First-principles data

compound, space group, method, result
Nb3WSe8, P-6m2, r2SCAN+D3(BJ), average volume per atom 21.7 Å^3/atom
La2PdZnO6, R-3, PBEsol+SOC, direction-averaged hole mass mh (harmonic mean) 2.331 mₑ